First-principles data

GePt5Zn2 in Pbam / r2SCAN / net spin moment: 0.0 μ_B/atom
Mg5Pt11Ge2 in P4/mmm / r2SCAN / bulk modulus K: 171 GPa
ilmenite-type sodium niobate / r2SCAN (remark: without LO-TO splitting) / ω_max(Γ): 795 cm⁻¹
Cd2HgO3 in R-3m / DD-r2SCANH with spin-orbit coupling / Eg^dir − Eg (DD-r2SCANH): 0.17 eV
In5N4Ni13Pd4Zn2 in P4/mmm, (101) slab, no spin / r2SCAN / surface energy: 1.4 J/m^2
AsGaS2Zn2 in Imm2 / r2SCAN / ρ_calc: 4.55 g/cc / energy relative to competing phases: 24 meV atom⁻¹ / cohesive energy: 3.21 eV per atom
Cd6Zn(SH)S6Cl in Cm / r2SCAN+rVV10 / net spin moment: 0.0 μ_B/atom
HgTe in F-43m, face: (1 0 0) / LDA / A({100})/A_total from the Wulff construction: 26 %
LaNiO3 in Pnma / r2SCAN / maximum magnetic moment on an individual atom: 0.98 μB / magnetisation μ0M: 0.21 T / Fermi-level spin polarization magnitude: 100 % / ferromagnetic stabilization energy relative to the lowest competing magnetic order: 12 meV per magnetic atom
Be8GaMg7S16 in P2 / r2SCANh / net spin moment: 0.0 μ_B/atom
Be2CaTe2 in R-3m / r2SCAN+rVV10 / net spin moment: 0.0 μ_B/atom
Cu2GeNi in P-3m1, (20-21) slab / r2SCAN / surface energy: 1.2 J/m^2
N3S4O2F in P21/c / r2SCAN+rVV10 / calculated band-gap energy: 2.2 eV
w-boron arsenide, (10-10) slab / HSE06, as a correction to r2SCAN+rVV10 / ionization energy I from DFT-HSE06: 4.88 eV / HSE06 electron affinity of the most stable surface: 3.11 eV
Ba16Cu7HfO48Te7Th in Amm2 / r2SCAN+U / ρ_calc: 7.00 g/cc / energy relative to competing phases: 27 meV atom⁻¹
BiHf2LuPt3Sn2 in I-4m2, (110) slab / r2SCAN / work function Φ: 3.8 eV
BaGdB3C3 in Cmce / r2SCAN / maximum magnetic moment on an individual atom: 6.97 μB / magnetisation μ0M: 0.00 T / Fermi-level spin polarization magnitude: 0.00 % / ferromagnetic stabilization energy relative to the lowest competing magnetic order: -19 meV per magnetic atom
AlC2Zr4 in Cmcm / r2SCAN / net spin moment: 0.0 μ_B/atom
In2Na2Se6Si in Cc / r2SCAN+rVV10 / formation energy: -0.9 eV per atom
Cu3Ti2Nb2O12 in Pn-3, (201) surface / r2SCAN+U (remark: may be polar) / surface energy: 1.3 J/m^2
InLi3Se5Si in Pna2_1 / r2SCAN+rVV10 / net spin moment: 0.0 μ_B/atom
CsTi3O6 in Cm, (13-3) surface / r2SCAN / surface energy: 0.5 J/m^2
BiO19Ta7 in P-6c2 / HSE06 / calculated band-gap energy: 4.5 eV
Be2MgTe4Zn in P2/m / HSE06 / calculated lowest direct bandgap: 1.98 eV